Calculated properties

Crystal; Case; Functional; Remark; Initial-state zinc 1s core-electron binding energy minus its mean value in the film without defects [eV]; Initial-state Zn 1s core-level binding energy shift relative to the same atom in the defect-free structure [eV]
amorphous InGaZnO4 of low density (5.24 g/cm³); "Zn atom (bonded to 4 O; 2.36 Å from the defect) at interstitial H (charge +1; as a hydroxyl; nearest metals Ga at 2.4 Å, Zn at 2.4 Å, In at 3.1 Å, Ga at 3.3 Å and Ga at 3.3 Å)"; r2SCAN; "not checked against measurements; a learned potential made the glass; without the cell's charged background, about 0.2 eV higher per unit of positive charge; with the core hole its sign may differ"; 0.32; 0.29